First-principles data

- ordered Sr0.75Ca0.25Al2 (Cm, No. 8), point defect Eu_Sr (next to 12 Al, 1 Ca and 3 Sr), 1 in 9: HSE substitution energy -0.30 eV